r2SCAN+rVV10 run on polar orthorhombic (Pca21) HfO2 with Y on 6.25% of the cation sites and W on 3.12% of the cation sites, stress-free, one quasi-random Hf29Y2WO64 cell finished: ⟨Z*⟩ of Y = 4.01 e, ⟨Z*⟩ of Hf = 5.22 e, ⟨Z*⟩ of W = 6.62 e, ⟨Z*⟩ of O = -2.59 e